interstitial hydrogen in amorphous indium hafnium zinc oxide (In:Hf:Zn = 3:1:2), structure 4, 145 atoms per cell
functional: HISS + transition-state theory with r2SCAN prefactors
remark: a learned potential made the glass; the activation energy is too high, to judge by measurements on In-Ga-Zn oxides
activation energy Ea for diffusion of the defect with charge +1 between 100 and 400 °C: 1.23 eV
lg(D0 / cm² s⁻¹), charge state +1, Arrhenius fit over 100–400 °C: -1.5

one Si atom on free-standing monolayer h-BN with a 21.8° tilt boundary of pentagons and heptagons, with B-B bonds, the relaxed defect's two sides differ, and one is called the upper
functional: transition-state theory on rev-vdW-DF2 on r2SCAN+rVV10 geometries
remark: not checked against measurements; bonds of the sheet break open; the atom probably desorbs more easily than it passes; rough, by a factor of ten or more; no tunnelling
log10 of the rate of crossing the barrier through the sheet in s⁻¹, from where it lands from above, 25 °C: -23.7
log10 of the rate of crossing the barrier through the sheet in s⁻¹, from where it lands from above, 400 °C: -3.7

single palladium atom on the (211) face of molybdenum
functional: transition-state theory on PBEsol with r2SCAN+rVV10's prefactor
remark: the same calculation in r2SCAN+rVV10 missed its lab check on barriers
per-path rate constant for hopping in the lowest-barrier direction at 25 °C: 1.7e+07 s⁻¹
per-path rate constant for hopping in the lowest-barrier direction at 100 °C: 1.7e+08 s⁻¹
per-path rate constant for hopping in the lowest-barrier direction at 250 °C: 2.3e+09 s⁻¹
per-path rate constant for hopping in the lowest-barrier direction at 400 °C: 9.6e+09 s⁻¹

cyclo[C(CH3)CH2CH2CH2CH2]* on Ir(100)
functional: r2SCAN+rVV10//rev-vdW-DF2
remark: the same calculation in rev-vdW-DF2 missed its lab check
ΔEf [CH4(g)/H2(g) reference]: 3.88 eV

gas-phase proton-transfer ligand exchange between SiCl2(CH3)(N(CH3)2) and HCl forming SiCl3N(CH3)2 + CH4
functional: PBE0-D3(BJ)//ωB97X-D3(BJ)
remark: the same calculation in ωB97M-V missed its lab check on activation energies
activation enthalpy ΔH‡ at 298 K for the singlet pathway from isolated reactants: 174.4 kJ/mol

bare Ge(100), with buckled dimers (p(2×2)), Ti atom (in C6H18N3Ti; bonded to 3 N, and to Ge of the surface) of the adsorbed product of the step Ti(NMe2)4 → Ti(NMe2)3* + NMe2*, coverage 0.78 per nm²
functional: PBEsol ΔSCF on r2SCAN+rVV10 geometries
remark: its lab check passed, but had no case like this; its calibration, in a metal, may not carry over; the product may have lower forms; less sure, as electrons probably drifted into a level that the hole pulls down; less sure for a transition metal in a compound
binding energy Eb of the titanium 2p3/2 level with respect to the vacuum level of the surface without adsorbates (calibrated to one measured line): 460.14 eV

Hf0.5Zr0.5O2 (polar orthorhombic Pca2₁) doped with Tm on 6.25% of the cation sublattice and charge-balanced by vacancies on 1.56% of O sites, zero external stress, random alloy modelled by one Hf15Zr15Tm2O63 SQS
functional: r2SCAN+rVV10
Z*(Tm), mean: 3.90 e
Z*(Hf), mean: 5.21 e
Z*(Zr), mean: 5.29 e
Z*(O), mean: -2.63 e

amorphous mixed oxide of indium, gallium and zinc in the atomic proportions 2:3:1, O atom (bonded to 2 Ga and 1 Zn at 1.80 to 1.97 Å), pristine, quenched model 6
functional: r2SCAN with semicore states
remark: such values missed their lab check; a learned potential made the glass
¹⁷O QCC (C_Q): 5.47 MHz

bare Pt(111), reacted GeH4 (split into GeH (on Pt) and 3 × H (on Pt)), coverage 0.94 per nm²
functional: r2SCAN on r2SCAN+rVV10 geometries
remark: other products may be lower
work function with the adsorbate present: 5.13 eV

hexagonal tungsten carbide in #187, zirconium replacing tungsten
functional: optB86b-vdW on r2SCAN geometries
remark: not checked against measurements; may not be converged with the cell's size
dissolution energy of Zr with elemental bulk Zr and W as reference states: 0.94 eV

alpha-alumina, defect pair of hafnium replacing aluminum and hafnium replacing aluminum, 0 charge state, spin-1, near-Ci geometry
functional: r2SCAN on HSE06 geometries
remark: the ground state is unsure
total spin population on the Al atoms: 0.05 electrons
total spin population on the Hf atoms: 1.38 electrons
total spin population on the O atoms: 0.57 electrons

bixbyite In2O3 in Ia-3, N on O's site next to interstitial H, net spin 1 μB at charge +1 and 0 μB at charge 0, in a metastable form at charge 0
functional: DD-r2SCAN
remark: one charge is never the lowest (negative U); the host also self-traps holes; such values missed their lab check
vertical PL energy, valence band hole captured by the defect at q = 0: 1.09 eV
E_opt (vertical), hole photoionization to the valence band from charge +1: 3.36 eV

wurtzite zinc oxide, defect pair of gallium replacing zinc and nitrogen replacing oxygen, charge +1, spin 1/2, about Cs symmetry, nucleus: Zn with 3 O at 1.93 to 1.94 Å and 1 N at 2.15 Å, 2.15 Å from the atom with the most spin
functional: PBEsol on HSE06 geometries
⁶⁷Zn quadrupolar coupling constant CQ: 27.2 MHz
N↑ − N↓ in the atom's Voronoi cell: 0.052 electrons

NH2OH + GeH4 → GeH3(ONH2) + H2 (in water), non-ionized species at 1 mol·L⁻¹ in pure water, solvent not modeled explicitly
functional: DLPNO-CCSD(T)/CBS//B3LYP-D4 plus ωB97M-V/SMD solvation
remark: checked against only a few measurements
ΔG of reaction (25 °C): 10.2 kJ/mol

MnP-type NiSi (011) twin boundary with Co in place of Si, 3.01 solute atoms/nm²
functional: LDA + Landauer transport
remark: the same calculation in r2SCAN missed its lab check on pure metals' clean boundaries; the solute hardly binds there; the solute's site lies off the boundary plane; what a magnetic solute adds depends strongly on the functional; may not be converged
segregation-induced change in GB specific resistance: 0.78 fΩ m²
areal resistance: 2.55 fΩ m²
R̄: 59.3 %
specific Landauer conductance (per unit area): 0.2328 ×10¹⁵ S/m²

gaseous Ga2(C5H10N)2(Me)4 in the saturated vapor over solid Ga2(C5H10N)2(Me)4 (C5H10N has SMILES [NH-]C1CCCC1), molecular crystal, space group P21, hypothetical packing copied from the Al analogue
functional: r2SCAN-D4//rev-vdW-DF2
remark: the same calculation in rev-vdW-DF2 missed its lab check on differences between like compounds; melting and decomposition are ignored; this method overstates metal-organics' vapor pressures, on average over tenfold
molar fraction at a saturation vapour pressure of 1 Torr: 1

beta-gallium oxide, defect pair of chlorine replacing oxygen and lithium replacing gallium, charge 0, spin 1/2, on the Ga site with 4 O at a mean 1.84 Å and the O site with 3 Ga at a mean 1.91 Å, about C1 symmetry, nucleus: Ga with 4 O at 1.83 to 1.86 Å, 3.28 Å from the atom with the most spin
functional: DD-PBE0 on HSE06 geometries
N↑ − N↓ in the atom's Voronoi cell: -0.002 electrons

amorphous mixed oxide of indium, gallium and zinc in the atomic proportions 1:1:4, In atom (neighbours O at 2.11, 2.18, 2.21, 2.21, 2.22 and 2.53 Å; nearest metal Zn at 2.91 Å; 3.64 Å from the defect) at an O vacancy with one H 3.6 Å away (charge 0; as H on metal; the missing O was bonded to 2 In and 2 Zn; the metals nearest to the vacant site are In at 1.9 Å, In at 2.2 Å, Zn at 2.3 Å, Zn at 2.5 Å and In at 3.5 Å)
functional: LAK on r2SCAN geometries
remark: a learned potential made the glass; it may ionize in a larger cell; this form is never the stable one in HSE06
s-projected atomic spin population (PAW sphere): 0.001 electrons
p-orbital spin population in the atom's PAW sphere: 0.001 electrons
nd↑ − nd↓ in the atom's PAW sphere: 0.000 electrons

gaseous GaMeBr, name: bromo(methyl)gallium
functional: binary-encounter-Bethe (BEB) theory on G0W0 levels//ωB97X-D3(BJ)
remark: not checked against measurements
electron energy E_max at peak ionization cross section: 64 eV

Hf0.5Zr0.5O2/SiO2 gate stack on Si(001), Zr atom (bonded to 5 O at 2.00 to 2.37 Å and 1 H at 2.28 Å; bonded to the added H; 4.8 Å into the amorphous Hf0.5Zr0.5O2 from the SiO2/Hf0.5Zr0.5O2 interface nearest the channel's upper face) at interstitial H (charge -1; 4.4 Å into the amorphous Hf0.5Zr0.5O2 from the SiO2/Hf0.5Zr0.5O2 interface nearest the channel's lower face) in a stack
functional: r2SCAN ΔSCF on HSE06 geometries
remark: atoms' shifts narrowly missed their lab check; one small model of the interface; includes a wider rearrangement of the stack; a final state kept from drawing electrons into an empty level
Zr 3d CLS vs. mean BE inside defect-free a-Hf0.5Zr0.5O2: -0.17 eV

Zr(CH3)2* → Zr(CH3)* + CH3* on the Si-terminated ZrSi2(021) surface (c < a < b)
functional: harmonic transition-state theory on optB88-vdW//rev-vdW-DF2
remark: the same calculation in rev-vdW-DF2 missed its lab check on barriers; the barrier may be too low, as DFT didn't follow the whole path
log10 kf(200 °C) in s⁻¹: 9.7
log10 kf(300 °C) in s⁻¹: 10.2
log10 kf(400 °C) in s⁻¹: 10.5
log10 of the reverse rate constant in s⁻¹ at 300 °C, per site at unit coverages: 4.3

regular Si atom (as a self-trapping site) near the interface of SiO2 on Si(110), site in the amorphous SiO2 film, 4.0 Å off interface 2, CN = 4 (O)
functional: TASK
remark: one site in one model; shallow levels aren't counted
equilibrium charge state for any Fermi level position in the Si gap: 0.00 e

4H-silicon carbide, defect pair of boron replacing silicon and gallium replacing silicon, 4H polytype, charge -1, C1 symmetry, local vibrational mode: the 3rd highest of 3, in a phonon gap
functional: r²SCAN
remark: its lab check passed, but had no case like this
change in harmonic wavenumber when the defect's boron-11 atom is replaced by boron-10: 4.5 cm⁻¹
¹²C→¹³C isotope shift of the harmonic frequency for one C atom 1.68 Å from the defect's B: -7.7 cm⁻¹

clean C54 TiSi2(001) surface, Cl atom (bonded to Mo) of intact adsorbed MoOCl4, surface coverage 0.64 nm⁻²
functional: RPBE ΔSCF on r2SCAN+rVV10 geometries
remark: not checked against measurements; the thin slab distorts; the surface is metastable, as it has a lower form; partly dissociated, with a bond stretched by over 18%; at best metastable, as a reacted form is lower; a charge-transfer final state, so the main line may lie higher
BE(Cl 2p3/2) + Φ(adsorbate-free surface) − BE(Cl 2p3/2, Cl bonded to Mo in MoOCl4 gas): -4.91 eV